DFT results

Compound & Space group & Case & Method & Remark & Hole effective mass m$_h$* harmonically averaged over directions [m_e] \\
\hline
NaLaTi$_2$O$_6$ & No. 121 & - & mBJ & doubtful & 2.173 \\
TaSbO5 & I4mm & at 8 GPa & r²SCAN+rVV10 & doubtful & 1.431 \\